Simulation summary

[GGA-PBEsol] C in Fd-3m, interstitial H, charge -1 (remark: from a small supercell, whose images affect the defect strongly): on-site force constant of H (softest direction) = 6.5 eV/Å², on-site force constant of H (intermediate direction) = 6.5 eV/Å², on-site force constant of H (stiffest direction) = 22.2 eV/Å²
[GGA-PBEsol] wurtzite Al₀.₇₅Sc₀.₂₅N with 16.7% Y on the cation sublattice, (0001) film, -2% biaxial strain, one Al₂₈Sc₁₂Y₈N₄₈ SQS (remark: the same calculation in r2SCAN+rVV10 missed its lab check): electromechanical coupling kt² = 15.0 %